Calculated properties

Calculations on gaseous GaO(OH) (name: hydroxooxogallium) with ωB97M-V//ωB97X-D3(BJ) (remark: not checked against measurements) yield a vertical IE of 10.09 eV, an ionization energy (adiabatic) of 9.85 eV, an EA_vert of 0.51 eV, an adiabatic electron affinity of 1.28 eV and a VDE (anion) of 2.51 eV.

With B2GP-PLYP-D3(BJ)//ωB97X-D3(BJ), we obtain for gaseous B(vinyl) (name: vinylboron) (remark: not checked against measurements) a vertical IE of 8.47 eV, an ionization energy (adiabatic) of 8.35 eV, an EA_vert of 0.23 eV, an adiabatic electron affinity of 0.60 eV and a VDE (anion) of 0.76 eV.

With ωB97M-V//ωB97X-D3(BJ), we obtain for gaseous Co(CO)2(NO)(NCMe) (name: (acetonitrile)dicarbonyl(nitrosyl)cobalt) (remark: not checked against measurements; spin-contaminated) a vertical IE of 7.36 eV and an ionization energy (adiabatic) of 6.40 eV.

Calculations on gaseous BOI (name: iodooxoboron) with PBE0-D3(BJ)//ωB97X-D3(BJ) (remark: not checked against measurements) yield a vertical IE of 10.90 eV, an ionization energy (adiabatic) of 10.88 eV, an adiabatic electron affinity of 0.80 eV and a VDE (anion) of 2.43 eV.

Calculations on gaseous RhBr2 (name: rhodium dibromide) with B2GP-PLYP-D3(BJ)//ωB97X-D3(BJ) (remark: not checked against measurements) yield a vertical IE of 9.64 eV, an EA_vert of 3.49 eV, an adiabatic electron affinity of 3.59 eV and a VDE (anion) of 3.69 eV.

With PBE0-D3(BJ)//ωB97X-D3(BJ), we obtain for gaseous BCl3(SMe2) (name: trichloro(dimethyl sulfide)boron) (remark: not checked against measurements) a vertical IE of 9.97 eV, an ionization energy (adiabatic, cation in loosely held pieces) of 8.82 eV, an adiabatic EA with the anion optimized to a complex of weakly interacting fragments of 0.76 eV and a vertical photodetachment energy of the anion (loosely associated fragments) of 4.27 eV.

With ωB97M-V//ωB97X-D3(BJ), we obtain for gaseous Hf(NH2)2(NMe2) (name: diamido(dimethylamido)hafnium) (remark: not checked against measurements) a vertical IE of 5.72 eV, an ionization energy (adiabatic) of 5.57 eV, an EA_vert of 0.03 eV, an adiabatic electron affinity of 0.21 eV and a VDE (anion) of 0.41 eV.

Calculations on gaseous InMe(dmae) (name: (2-dimethylaminoethoxo)(methyl)indium) with r2SCAN-D4//ωB97X-D3(BJ) (remark: not checked against measurements) yield a vertical IE of 6.50 eV, an ionization energy (adiabatic) of 5.55 eV, an EA_vert of 0.65 eV, an adiabatic electron affinity of 1.24 eV and a VDE (anion) of 1.61 eV.